With r²SCAN, we obtain for Ca₉Ge₃N₂ (P-3m1) an electronic density of states at the Fermi level N(E_F) of 0.45 per eV per atom.
With r²SCAN, we obtain for GaZnLi₃ (P2₁/m) an electronic density of states at the Fermi level N(E_F) of 0.23 per eV per atom.
Calculations on Ag₄CaAs₂ (R-3m) with r²SCAN yield an electronic density of states at the Fermi level N(E_F) of 0.090 per eV per atom.
Calculations on Au₂Y₅Si₂ (Cmce) with r²SCAN yield an electronic density of states at the Fermi level N(E_F) of 0.71 per eV per atom.
Calculations on RuAg₃O₃F₃ (R3) with r²SCAN yield an electronic density of states at the Fermi level N(E_F) of 0.40 per eV per atom.
With r²SCAN, we obtain for BaMgInGe2 (I-4m2) an electronic density of states at the Fermi level N(E_F) of 0.34 per eV per atom.
With r²SCAN, we obtain for Ta₄Sr₃O₁₂ (Im-3) an electronic density of states at the Fermi level N(E_F) of 0.18 per eV per atom.
With r²SCAN, we obtain for Mg3V2Al18 (Fd-3m) an electronic density of states at the Fermi level N(E_F) of 0.40 per eV per atom.
With r²SCAN, we obtain for Y3Rh2B2N3 (I4/mmm) an electronic density of states at the Fermi level N(E_F) of 0.26 per eV per atom.
With r²SCAN, we obtain for Al₃RhSc₃Ge₂ (P-62m) an electronic density of states at the Fermi level N(E_F) of 0.30 per eV per atom.
Calculations on ZrCuIn (Cmcm) with r²SCAN yield an electronic density of states at the Fermi level N(E_F) of 0.46 per eV per atom.
Calculations on Ag₂Pd₄La₃ (C2/m) with r²SCAN yield an electronic density of states at the Fermi level N(E_F) of 0.51 per eV per atom.
With r²SCAN, we obtain for Al₅Ga₈Zn (I-4) an electronic density of states at the Fermi level N(E_F) of 0.35 per eV per atom.
Calculations on FeNi₂Te₃ (P2₁/m) with r2SCAN+rVV10 yield an electronic density of states at the Fermi level N(E_F) of 0.55 per eV per atom.
With r²SCAN, we obtain for Mg2AgAu2 (P4/mbm) an electronic density of states at the Fermi level N(E_F) of 0.31 per eV per atom.
Calculations on Y3Ru2Ga9 (Immm) with r²SCAN yield an electronic density of states at the Fermi level N(E_F) of 0.31 per eV per atom.
With r²SCAN, we obtain for Mn4FeCo3 (Immm) an electronic density of states at the Fermi level N(E_F) of 0.25 per eV per atom.
Calculations on Al₃RhZr₂ (R-3m) with r²SCAN yield an electronic density of states at the Fermi level N(E_F) of 0.72 per eV per atom.
Calculations on CoLa₃Ge (P2₁/m) with r²SCAN yield an electronic density of states at the Fermi level N(E_F) of 0.88 per eV per atom.
Calculations on La2Co2Zn3 (C2/m) with r²SCAN yield an electronic density of states at the Fermi level N(E_F) of 0.57 per eV per atom.
With r²SCAN, we obtain for Mn22SiC6 (Fm-3m) an electronic density of states at the Fermi level N(E_F) of 0.70 per eV per atom.
With r²SCAN, we obtain for La₃Ge₄ (Immm) an electronic density of states at the Fermi level N(E_F) of 0.48 per eV per atom.
Calculations on Nb4InSiC2 (P-6m2) with r²SCAN yield an electronic density of states at the Fermi level N(E_F) of 0.39 per eV per atom.
With r²SCAN, we obtain for PtLaAs (I4₁md) an electronic density of states at the Fermi level N(E_F) of 0.41 per eV per atom.